With MS2, we obtain for hexagonal HfSc2B6 (P6/mmm) a formation energy of -0.92 eV atom⁻¹.